{"formula": "Ag4GeSSe5Si", "sg": "Cm", "xc": "AM05", "remark": "doubtful: it includes the strain energy of another functional's geometry", "energy of mixing from Ag4SiGeSe6 and Ag4SiGeS6 in the Cm structure [meV/atom]": 13.93}